First-principles data

1. zinc-blende TiC [F-43m], neutral C interstitial, 54-atom cell, Ti-rich: r2SCAN meta-GGA (remark: doubtful: it includes the strain energy of another functional's geometry) ΔE_f 1.7 eV
2. VTaSe4 [P-6m2], neutral Ta vacancy, 24-atom cell, from the pure elements: DFT (PBE) (remark: doubtful: it includes the strain energy of another functional's geometry) ΔE_f 3.7 eV
3. orthorhombic Ru2Si [Pnma], neutral Ru vacancy defect (site 2 of 2), supercell size: 24 atoms, chemical potential limit: Ru-rich: PET-OMat-S (machine-learned potential) ΔE_f 1.6 eV
4. trigonal NbMoC2 [P-3m1], neutral interstitial C, relative to the pure elements, supercell of 36 atoms: DFT (PBEsol) ΔE_f 1.1 eV
5. rhombohedral Ga4AlAs5 [R3m], neutral Ga vacancy defect (site 1 of 4), relative to the pure elements, supercell of 40 atoms: PBE+D3(BJ) (remark: doubtful: it includes the strain energy of another functional's geometry) ΔE_f 3.0 eV
6. Mg3CdZn2Se6 [P3m1], neutral Se vacancy (site 2 of 6), 36-atom cell, from the pure elements: SevenNet-l3i5+D3(BJ) (machine-learned potential) ΔE_f 3.9 eV
7. cubic Na3BiSe4 [I-43m], neutral Bi vacancy defect, relative to the pure elements, supercell of 32 atoms: DFT (PBEsol) ΔE_f 0.4 eV
8. alpha-quartz SiO2 [P3221], neutral O vacancy, 27-atom cell, O-rich: MACE-MPA-0 (machine-learned potential) ΔE_f 6.0 eV
9. monoclinic InGaAl2N4 [Pm], neutral antisite Ga on the Al sublattice (site 1 of 2), relative to the pure elements, supercell of 32 atoms: DFT (PBEsol) ΔE_f 1.8 eV
10. Be3Ni [I4/mmm], neutral H interstitial, 36-atom cell, Be-rich: DFT (PBEsol) ΔE_f 0.5 eV
11. rhombohedral SnSi3 [R3m], neutral Sn vacancy defect, supercell size: 28 atoms, chemical potential limit: Si-rich: DFT (PBEsol) ΔE_f 2.8 eV
12. trigonal WTiMo2Te8 [P3m1], neutral antisite Ti on the Mo sublattice (site 1 of 2), relative to the pure elements, supercell of 36 atoms: PET-OMAD-S (machine-learned potential) (remark: doubtful: it includes the strain energy of another functional's geometry) ΔE_f -1.2 eV
13. tetragonal ThSiS [I4/mmm], neutral Si vacancy defect, relative to the pure elements, supercell of 30 atoms: r2SCAN meta-GGA (remark: doubtful) ΔE_f 1.4 eV
14. orthorhombic InAl2P3 [Pmm2], neutral P vacancy defect (site 3 of 4), relative to the pure elements, supercell of 24 atoms: r2SCAN meta-GGA ΔE_f 4.0 eV
15. tetragonal Ru2ZnGe [P4/mmm], neutral O in an interstitial position, relative to the pure elements, supercell of 32 atoms: r2SCAN meta-GGA (remark: doubtful: it includes the strain energy of another functional's geometry) ΔE_f -0.3 eV
16. rhombohedral cadmium metastannate [R32], neutral O vacancy defect (4-fold site), relative to the pure elements, supercell of 30 atoms: DFT (PBEsol) ΔE_f 3.4 eV
17. hexagonal AlBNP [P-6m2], neutral B vacancy defect, (0001) biaxial strain ε = +1.5% (indexed on the ordered crystal's axes), 48 atoms per cell, elemental reference states: MACE-MPA-0 (machine-learned potential) (remark: doubtful: it includes the strain energy of another functional's geometry) ΔE_f 1.1 eV
18. InGa2AlO6 [Cm], neutral O vacancy (next to 2 Ga and 1 In), 30-atom cell, from the pure elements: DFT (PBEsol) ΔE_f 3.0 eV
19. Sc2Te3 [R-3m], neutral Sc vacancy, 35-atom cell, Te-rich: DFT-LDA (remark: doubtful: it includes the strain energy of another functional's geometry) ΔE_f 1.4 eV
20. tetragonal ScGa2AlN4 [P-42m], neutral antisite Sc on the Al sublattice, relative to the pure elements, supercell of 32 atoms: DFT (PBEsol) ΔE_f -0.2 eV
21. chalcopyrite silver indium selenide [I-42d], neutral antisite In on the Ag sublattice, relative to the pure elements, supercell of 32 atoms: PET-OMat-S (machine-learned potential) ΔE_f 0.3 eV
22. Ag3PO4 [P-43n], neutral H interstitial, 32-atom cell, from the pure elements: revPBE+D3(BJ) (remark: doubtful: it includes the strain energy of another functional's geometry) ΔE_f 0.9 eV
23. orthorhombic perovskite barium metaplumbate, neutral Li in an interstitial position, relative to the pure elements, supercell of 30 atoms: DFT (PBEsol) ΔE_f -1.4 eV
24. monoclinic lanthanum oxide [C2/m], neutral interstitial La, (10-10) biaxial strain ε = -2.4%, 30-atom cell, O-rich limit: DFT (PBEsol) (remark: doubtful: it includes the strain energy of another functional's geometry) ΔE_f 14.2 eV
25. Hg2Zn3S5 [Cm], neutral S vacancy (site 4 of 5), 30-atom cell, from the pure elements: MACE-MPA-0 (machine-learned potential) ΔE_f 2.0 eV
26. tetragonal cupric oxide [P42/mmc], neutral interstitial O, supercell size: 32 atoms, chemical potential limit: O-rich: r2SCAN meta-GGA ΔE_f 1.8 eV
27. In4P3Sb [P-43m], neutral In vacancy, 32-atom cell, from the pure elements: r2SCAN meta-GGA ΔE_f 3.2 eV
28. HfTaSi2 [P4/mmm], neutral Hf-on-Ta antisite, 32-atom cell, from the pure elements: r2SCAN meta-GGA ΔE_f -1.2 eV
29. monoclinic HfTiGe2Te8 [Cm], neutral Te vacancy defect (site 1 of 8), relative to the pure elements, supercell of 36 atoms: r2SCAN+rVV10 (remark: doubtful: it includes the strain energy of another functional's geometry) ΔE_f 2.3 eV
30. monoclinic Y2TaNbO8 [C2], neutral O vacancy defect (site 1 of 4), relative to the pure elements, supercell of 24 atoms: r2SCAN meta-GGA (remark: doubtful: it includes the strain energy of another functional's geometry) ΔE_f 6.3 eV
31. trigonal Si3CGe2 [P3m1], neutral Ge vacancy defect (site 1 of 2), relative to the pure elements, supercell of 24 atoms: DFT-LDA ΔE_f 1.8 eV
32. monoclinic Ta2W2GeSi7 [Cm], neutral N in an interstitial position, relative to the pure elements, supercell of 36 atoms: DFT (PBEsol) ΔE_f 1.7 eV